{"formula": "ordered Ba0.75Ca0.25RuO3", "sg": "Amm2, no. 38", "xc": "SevenNet-0 (machine-learned potential)", "formation energy from the elements [eV atom⁻¹]": -1.75}
{"formula": "Zr4AlAs", "sg": "P4/mcc", "xc": "HSE", "remark": "doubtful: it includes the strain energy of another functional's geometry", "formation energy from the elements [eV atom⁻¹]": -0.75}
{"formula": "Ti4InGeC2", "sg": "P-6m2, no. 187", "xc": "r²SCAN", "formation energy from the elements [eV atom⁻¹]": -0.88}
{"formula": "HfTiGe", "sg": "I4/mmm, no. 139", "xc": "MACE-MPA-0 (machine-learned potential)", "formation energy from the elements [eV atom⁻¹]": -0.69}
{"formula": "La3Ag2NiGa3", "sg": "P-62m, no. 189", "xc": "SevenNet-l3i5 (machine-learned potential)", "formation energy from the elements [eV atom⁻¹]": -0.48}
{"formula": "AuSn2Sb", "sg": "R-3m", "xc": "MACE-MPA-0 (machine-learned potential)", "formation energy from the elements [eV atom⁻¹]": -0.08}
{"formula": "Pt6Ni5Zn", "sg": "Immm", "xc": "GGA-PBEsol", "formation energy from the elements [eV atom⁻¹]": -0.16}
{"formula": "Ba3Sc2Bi4", "sg": "C2/m, no. 12", "xc": "SevenNet-l3i5 (machine-learned potential)", "formation energy from the elements [eV atom⁻¹]": -0.76}
{"formula": "W4Cr5", "sg": "I4/mmm, no. 139", "xc": "GGA-PBEsol", "formation energy from the elements [eV atom⁻¹]": 0.10}
{"formula": "HfZr2Se2Te4", "sg": "Cm, no. 8", "case": "2D sheet, 1 layer", "xc": "rVV10", "formation energy from the elements [eV atom⁻¹]": -0.86}
{"formula": "TiBi2", "sg": "Fddd, no. 70", "xc": "LDA", "formation energy from the elements [eV atom⁻¹]": -0.22}
{"formula": "Ca6Cu6AsP3Sb2", "sg": "P-6", "xc": "GGA-PBEsol", "formation energy from the elements [eV atom⁻¹]": -0.74}
{"formula": "LiCu2TaSeS3", "sg": "Cm, no. 8", "xc": "WC", "formation energy from the elements [eV atom⁻¹]": -0.75}
{"formula": "Sr4SnS5", "sg": "I4/m, no. 87", "xc": "PET-OMat-S (machine-learned potential)", "formation energy from the elements [eV atom⁻¹]": -1.80}
{"formula": "Ca2Zn3Al", "sg": "P6_3/mmc, no. 194", "xc": "GGA-PBEsol", "formation energy from the elements [eV atom⁻¹]": -0.31}
{"formula": "La8AgGa2", "sg": "C2/m, no. 12", "xc": "HSE", "remark": "doubtful: it includes the strain energy of another functional's geometry", "formation energy from the elements [eV atom⁻¹]": -0.29}
{"formula": "VCrGe2O8", "sg": "Imm2, no. 44", "xc": "TM", "remark": "doubtful: it includes the strain energy of another functional's geometry", "formation energy from the elements [eV atom⁻¹]": -1.99}
{"formula": "Ca5RhPd4", "sg": "P4/mmm, no. 123", "xc": "rev-vdW-DF2", "remark": "doubtful: it includes the strain energy of another functional's geometry", "formation energy from the elements [eV atom⁻¹]": -0.62}
{"formula": "Mo2O3", "sg": "R-3c", "xc": "SOGGA", "remark": "doubtful: it includes the strain energy of another functional's geometry", "formation energy from the elements [eV atom⁻¹]": -1.80}
{"formula": "SrMgHfZrSb4", "sg": "P-1, no. 2", "xc": "HSE", "remark": "doubtful: it includes the strain energy of another functional's geometry", "formation energy from the elements [eV atom⁻¹]": -0.67}
{"formula": "MnCoFe4Pt2Pd2Ni2", "sg": "Pm", "xc": "GGA-PBEsol", "formation energy from the elements [eV atom⁻¹]": 0.01}
{"formula": "TaW2", "sg": "P6_3/mmc, no. 194", "xc": "r²SCAN-L", "formation energy from the elements [eV atom⁻¹]": 0.09}
{"formula": "MgPb2S3", "sg": "P-3m1, no. 164", "xc": "HSE", "formation energy from the elements [eV atom⁻¹]": -0.85}
{"formula": "MgScPtAu", "sg": "F-43m", "xc": "r²SCAN", "formation energy from the elements [eV atom⁻¹]": -0.95}
{"formula": "K3WS4", "sg": "I-43m, no. 217", "xc": "GGA-PBEsol", "formation energy from the elements [eV atom⁻¹]": -0.95}
{"formula": "CsC2N5", "sg": "C2/c", "xc": "r²SCAN+SOC", "remark": "doubtful: it includes the strain energy of another functional's geometry", "formation energy from the elements [eV atom⁻¹]": 0.02}
{"formula": "Zr4GaC2P", "sg": "P-6m2", "xc": "LDA", "remark": "doubtful: it includes the strain energy of another functional's geometry", "formation energy from the elements [eV atom⁻¹]": -0.98}
{"formula": "CsPbBr3", "sg": "Cmcm, no. 63", "xc": "r²SCAN", "formation energy from the elements [eV atom⁻¹]": -1.61}
{"formula": "Sr2CaTaO6", "sg": "C2/m, no. 12", "xc": "OFR2", "remark": "doubtful: it includes the strain energy of another functional's geometry", "formation energy from the elements [eV atom⁻¹]": -2.88}
{"formula": "Mg2GaAl3O8", "sg": "R3m", "xc": "MACE-MPA-0 (machine-learned potential)", "formation energy from the elements [eV atom⁻¹]": -2.90}
{"formula": "RbAgBr3", "sg": "I4/m", "xc": "PET-OMat-S (machine-learned potential)", "formation energy from the elements [eV atom⁻¹]": -1.02}
{"formula": "Ag5CuAu", "sg": "P2/m, no. 10", "xc": "vdW-DF", "remark": "doubtful: it includes the strain energy of another functional's geometry", "formation energy from the elements [eV atom⁻¹]": 0.12}